compound; symmetry; case; method; density of states within about 0.4 eV of the Fermi level [states/eV per atom]
La8GeSe7; I4/mmm; neutral H interstitial, 32-atom cell; HISS; 0.401